- ZrF$_4$ in amorphous form, reaction Zr* + 4 F* + 4 Hhfac(g) → Zr vacancy + Zr(hfac)4(g) + 4 HF(g) at a top Zr atom (originally bonded to 6 F), surface area of 1.39 nm² per cell: RPBE//r2SCAN+rVV10 (remark: r2SCAN+rVV10 missed its lab check on which materials etch; one site of one small amorphous model) overall ΔE per removed atom 2.74 eV
- TiF$_3$ on (131)-oriented C54 TiSi$_2$ with a mixed Si/Ti terminating layer (crystal axes chosen so that a < b < c): rev-vdW-DF2 (remark: this method missed its lab check on binding energies) adsorption Gibbs free energy ΔG$_{ads}$(T, p) at T = 200 °C and p = 10 Pa, harmonic approximation -2.55 eV, adsorption Gibbs free energy ΔG$_{ads}$(T, p) at T = 300 °C and p = 10 Pa, harmonic approximation -2.27 eV, adsorption Gibbs free energy ΔG$_{ads}$(T, p) at T = 400 °C and p = 10 Pa, harmonic approximation -2.00 eV
- amorphous InGaZnO4 of low density (4.75 g/cm³), Zn atom (bonded to 4 O; 3.16 Å from the defect) at an O vacancy with one H 4.1 Å away (charge +1; as H on metal; the missing O was bonded to 2 Ga and 1 Zn; the metals nearest to the vacant site are Zn at 2.0 Å, Ga at 2.5 Å, Ga at 3.3 Å, In at 3.6 Å and In at 3.7 Å): LAK on r2SCAN geometries (remark: such values missed their lab check; a learned potential made the glass; includes a lasting rearrangement of the glass; the sign means little, as η is near 1) ⁶⁷Zn quadrupolar coupling constant C_Q -15.7 MHz
- AlN (P63mc) with Tl on 2.78% of the Al sites (1.3×10²¹ cm⁻³), periodic array of neutral dopants, at the undoped r2SCAN lattice, no spin-orbit coupling: LAK on r2SCAN geometries (remark: not checked against measurements) calculated mean Tl s-like gap-state energy above the VB edge 4.70 eV, calculated lowest energy of the Tl-derived s level in the gap, relative to the valence band maximum 4.41 eV, calculated Tl s in-gap band maximum above the valence-band maximum 4.82 eV, occupancy of the Tl s gap level 0.0 %, Tl localization of the in-gap Tl-s level 40 %